Simulation summary

| crystal | case | functional | remark | result |
|---|---|---|---|---|
| free pair of neutral rubidium and silver atoms | lowest electronic state found, head-on collision, by centre-of-mass energy | scalar-relativistic PBE0 | not checked against measurements | minimum approach distance at an energy of 1000 eV 0.671 angstrom; minimum approach distance at an energy of 3000 eV 0.4741 angstrom |
| free pair of neutral sulfur and copper atoms | lowest electronic state found, head-on collision, by centre-of-mass energy | scalar-relativistic MP2 | not checked against measurements; less sure, as one determinant describes the pair poorly | minimum approach distance at an energy of 3000 eV 0.3219 angstrom |
| an isolated pair of neutral Cr and Fe atoms | lowest electronic state found, head-on collision, by centre-of-mass energy | scalar-relativistic Hartree-Fock | not checked against measurements | minimum approach distance at an energy of 3000 eV 0.3501 angstrom |
| an isolated pair of neutral O and Re atoms | lowest electronic state found, head-on collision, by centre-of-mass energy | scalar-relativistic LDA | not checked against measurements | minimum approach distance at an energy of 300 eV 0.675 angstrom; minimum approach distance at an energy of 1000 eV 0.4791 angstrom; minimum approach distance at an energy of 3000 eV 0.3261 angstrom |
| free pair of neutral molybdenum and cadmium atoms | lowest electronic state found, head-on collision, by centre-of-mass energy | scalar-relativistic LDA | not checked against measurements | minimum approach distance at an energy of 1000 eV 0.695 angstrom; minimum approach distance at an energy of 3000 eV 0.494 angstrom |
| free pair of neutral chlorine and platinum atoms | lowest electronic state found, head-on collision, by centre-of-mass energy | scalar-relativistic Hartree-Fock | not checked against measurements; lacks spin-orbit coupling, which matters here | minimum approach distance at an energy of 1 eV 1.805 angstrom; minimum approach distance at an energy of 3 eV 1.712 angstrom; minimum approach distance at an energy of 10 eV 1.539 angstrom; minimum approach distance at an energy of 30 eV 1.325 angstrom; minimum approach distance at an energy of 100 eV 1.066 angstrom |
| free pair of neutral helium and lanthanum atoms | lowest electronic state found, head-on collision, by centre-of-mass energy | scalar-relativistic CCSD(T) | not checked against measurements | minimum approach distance at an energy of 1 eV 1.938 angstrom; minimum approach distance at an energy of 3 eV 1.640 angstrom; minimum approach distance at an energy of 10 eV 1.313 angstrom; minimum approach distance at an energy of 30 eV 1.000 angstrom; minimum approach distance at an energy of 100 eV 0.710 angstrom; minimum approach distance at an energy of 300 eV 0.487 angstrom |
| free pair of neutral magnesium and nickel atoms | lowest electronic state found, head-on collision, by centre-of-mass energy | scalar-relativistic MP2 | not checked against measurements; far from CCSD(T), as second order isn't enough | minimum approach distance at an energy of 1 eV 1.612 angstrom; minimum approach distance at an energy of 3 eV 1.510 angstrom; minimum approach distance at an energy of 10 eV 1.315 angstrom |
| free pair of neutral nitrogen and bismuth atoms | lowest electronic state found, head-on collision, by centre-of-mass energy | scalar-relativistic PBE0 | not checked against measurements; lacks spin-orbit coupling, which matters here | minimum approach distance at an energy of 1 eV 1.554 angstrom; minimum approach distance at an energy of 3 eV 1.496 angstrom; minimum approach distance at an energy of 10 eV 1.368 angstrom; minimum approach distance at an energy of 30 eV 1.191 angstrom; minimum approach distance at an energy of 100 eV 0.943 angstrom; minimum approach distance at an energy of 300 eV 0.711 angstrom |
| free pair of neutral lithium and zirconium atoms | lowest electronic state found, head-on collision, by centre-of-mass energy | scalar-relativistic PBE0 | not checked against measurements | minimum approach distance at an energy of 1 eV 1.867 angstrom; minimum approach distance at an energy of 3 eV 1.579 angstrom; minimum approach distance at an energy of 10 eV 1.258 angstrom; minimum approach distance at an energy of 30 eV 1.000 angstrom; minimum approach distance at an energy of 100 eV 0.719 angstrom; minimum approach distance at an energy of 300 eV 0.500 angstrom |
| an isolated pair of neutral Ni and Pt atoms | lowest electronic state found, head-on collision, by centre-of-mass energy | scalar-relativistic MP2 | not checked against measurements; lacks spin-orbit coupling, which matters here; less sure, as one determinant describes the pair poorly; far from CCSD(T), as second order isn't enough | minimum approach distance at an energy of 10 eV 1.509 angstrom |
| free pair of neutral potassium and hafnium atoms | lowest electronic state found, head-on collision, by centre-of-mass energy | scalar-relativistic LDA | not checked against measurements | minimum approach distance at an energy of 300 eV 0.832 angstrom; minimum approach distance at an energy of 1000 eV 0.597 angstrom; minimum approach distance at an energy of 3000 eV 0.4257 angstrom |
| free pair of neutral boron and cobalt atoms | lowest electronic state found, head-on collision, by centre-of-mass energy | scalar-relativistic PBE0 | not checked against measurements | minimum approach distance at an energy of 1000 eV 0.3148 angstrom; minimum approach distance at an energy of 3000 eV 0.1939 angstrom |
| an isolated pair of neutral Zr and Sn atoms | lowest electronic state found, head-on collision, by centre-of-mass energy | scalar-relativistic PBE0 | not checked against measurements | minimum approach distance at an energy of 1 eV 2.074 angstrom; minimum approach distance at an energy of 3 eV 1.970 angstrom; minimum approach distance at an energy of 10 eV 1.769 angstrom; minimum approach distance at an energy of 30 eV 1.515 angstrom; minimum approach distance at an energy of 100 eV 1.211 angstrom; minimum approach distance at an energy of 300 eV 0.942 angstrom |
| free pair of neutral sulfur and palladium atoms | lowest electronic state found, head-on collision, by centre-of-mass energy | scalar-relativistic MP2 | not checked against measurements | minimum approach distance at an energy of 1000 eV 0.551 angstrom; minimum approach distance at an energy of 3000 eV 0.3772 angstrom |
| free pair of neutral barium and osmium atoms | lowest electronic state found, head-on collision, by centre-of-mass energy | scalar-relativistic ωB97M-V | not checked against measurements; lacks spin-orbit coupling, which matters here | minimum approach distance at an energy of 1 eV 1.946 angstrom; minimum approach distance at an energy of 3 eV 1.857 angstrom; minimum approach distance at an energy of 10 eV 1.694 angstrom; minimum approach distance at an energy of 30 eV 1.500 angstrom; minimum approach distance at an energy of 100 eV 1.253 angstrom |
| free pair of neutral osmium and bismuth atoms | lowest electronic state found, head-on collision, by centre-of-mass energy | scalar-relativistic CCSD(T) | not checked against measurements; lacks spin-orbit coupling, which matters here | minimum approach distance at an energy of 1 eV 2.033 angstrom; minimum approach distance at an energy of 3 eV 1.951 angstrom; minimum approach distance at an energy of 100 eV 1.311 angstrom |
| an isolated pair of neutral N and Mn atoms | lowest electronic state found, head-on collision, by centre-of-mass energy | scalar-relativistic MP2 | not checked against measurements; far from CCSD(T), as second order isn't enough | minimum approach distance at an energy of 1 eV 1.218 angstrom; minimum approach distance at an energy of 3 eV 1.168 angstrom; minimum approach distance at an energy of 10 eV 1.056 angstrom |
| free pair of neutral lithium and barium atoms | lowest electronic state found, head-on collision, by centre-of-mass energy | scalar-relativistic Hartree-Fock | not checked against measurements | minimum approach distance at an energy of 1 eV 2.522 angstrom; minimum approach distance at an energy of 3 eV 1.940 angstrom; minimum approach distance at an energy of 10 eV 1.494 angstrom; minimum approach distance at an energy of 30 eV 1.153 angstrom; minimum approach distance at an energy of 100 eV 0.806 angstrom; minimum approach distance at an energy of 300 eV 0.562 angstrom |
| free pair of neutral bromine and iridium atoms | lowest electronic state found, head-on collision, by centre-of-mass energy | scalar-relativistic MP2 | not checked against measurements | minimum approach distance at an energy of 300 eV 0.931 angstrom; minimum approach distance at an energy of 1000 eV 0.688 angstrom; minimum approach distance at an energy of 3000 eV 0.508 angstrom |
| an isolated pair of neutral Ga and Mo atoms | lowest electronic state found, head-on collision, by centre-of-mass energy | scalar-relativistic r²SCAN | not checked against measurements | minimum approach distance at an energy of 1 eV 1.969 angstrom; minimum approach distance at an energy of 3 eV 1.832 angstrom; minimum approach distance at an energy of 10 eV 1.600 angstrom; minimum approach distance at an energy of 30 eV 1.359 angstrom; minimum approach distance at an energy of 100 eV 1.081 angstrom; minimum approach distance at an energy of 300 eV 0.836 angstrom |
| free pair of neutral scandium and yttrium atoms | lowest electronic state found, head-on collision, by centre-of-mass energy | scalar-relativistic Hartree-Fock | not checked against measurements | minimum approach distance at an energy of 3000 eV 0.3883 angstrom |
| free pair of neutral titanium and vanadium atoms | lowest electronic state found, head-on collision, by centre-of-mass energy | scalar-relativistic MP2 | not checked against measurements; far from CCSD(T), as second order isn't enough | minimum approach distance at an energy of 1 eV 1.355 angstrom; minimum approach distance at an energy of 3 eV 1.331 angstrom; minimum approach distance at an energy of 10 eV 1.244 angstrom; minimum approach distance at an energy of 30 eV 1.099 angstrom |
| an isolated pair of neutral Si and Nb atoms | lowest electronic state found, head-on collision, by centre-of-mass energy | scalar-relativistic PBE0 | not checked against measurements | minimum approach distance at an energy of 1000 eV 0.518 angstrom; minimum approach distance at an energy of 3000 eV 0.3457 angstrom |
| free pair of neutral chromium and platinum atoms | lowest electronic state found, head-on collision, by centre-of-mass energy | scalar-relativistic LDA | not checked against measurements; lacks spin-orbit coupling, which matters here | minimum approach distance at an energy of 1 eV 1.649 angstrom; minimum approach distance at an energy of 3 eV 1.593 angstrom; minimum approach distance at an energy of 10 eV 1.469 angstrom; minimum approach distance at an energy of 30 eV 1.293 angstrom; minimum approach distance at an energy of 100 eV 1.067 angstrom |
| free pair of neutral sodium and lead atoms | lowest electronic state found, head-on collision, by centre-of-mass energy | scalar-relativistic MP2 | not checked against measurements | minimum approach distance at an energy of 300 eV 0.792 angstrom; minimum approach distance at an energy of 1000 eV 0.554 angstrom; minimum approach distance at an energy of 3000 eV 0.381 angstrom |
| an isolated pair of neutral Co and Ir atoms | lowest electronic state found, head-on collision, by centre-of-mass energy | scalar-relativistic CCSD(T) | not checked against measurements; lacks spin-orbit coupling, which matters here | minimum approach distance at an energy of 30 eV 1.299 angstrom; minimum approach distance at an energy of 100 eV 1.067 angstrom |
| free pair of neutral niobium and hafnium atoms | lowest electronic state found, head-on collision, by centre-of-mass energy | scalar-relativistic PBE0 | not checked against measurements; lacks spin-orbit coupling, which matters here | minimum approach distance at an energy of 1 eV 1.769 angstrom; minimum approach distance at an energy of 3 eV 1.705 angstrom; minimum approach distance at an energy of 10 eV 1.572 angstrom; minimum approach distance at an energy of 30 eV 1.390 angstrom; minimum approach distance at an energy of 100 eV 1.153 angstrom |
| free pair of neutral manganese and krypton atoms | lowest electronic state found, head-on collision, by centre-of-mass energy | scalar-relativistic PBE0 | not checked against measurements | minimum approach distance at an energy of 1 eV 2.418 angstrom; minimum approach distance at an energy of 3 eV 1.998 angstrom; minimum approach distance at an energy of 10 eV 1.641 angstrom; minimum approach distance at an energy of 30 eV 1.339 angstrom; minimum approach distance at an energy of 100 eV 1.041 angstrom; minimum approach distance at an energy of 300 eV 0.804 angstrom |
| free pair of neutral titanium and bismuth atoms | lowest electronic state found, head-on collision, by centre-of-mass energy | scalar-relativistic ωB97M-V | not checked against measurements | minimum approach distance at an energy of 300 eV 0.903 angstrom; minimum approach distance at an energy of 1000 eV 0.655 angstrom; minimum approach distance at an energy of 3000 eV 0.466 angstrom |
| free pair of neutral technetium and tin atoms | lowest electronic state found, head-on collision, by centre-of-mass energy | scalar-relativistic Hartree-Fock | not checked against measurements | minimum approach distance at an energy of 1 eV 2.217 angstrom; minimum approach distance at an energy of 3 eV 2.070 angstrom; minimum approach distance at an energy of 10 eV 1.816 angstrom; minimum approach distance at an energy of 30 eV 1.539 angstrom; minimum approach distance at an energy of 100 eV 1.226 angstrom; minimum approach distance at an energy of 300 eV 0.952 angstrom |
| free pair of neutral carbon and nitrogen atoms | lowest electronic state found, head-on collision, by centre-of-mass energy | scalar-relativistic Hartree-Fock | not checked against measurements | minimum approach distance at an energy of 1000 eV 0.2048 angstrom; minimum approach distance at an energy of 3000 eV 0.1088 angstrom |